* orthorhombic Fr$_3$CsBr$_4$Cl$_4$ [Amm2]: DFT-PBEsol mass per unit volume 4.224 g/cm³, average nearest-neighbor distance 2.890 Å, cell parameter a 6.814 Å, cell parameter along the b axis 6.814 Å, c-axis lattice parameter 21.39 Å, Fr–neighbour distance averaged over the 5 closest atoms 3.489 Å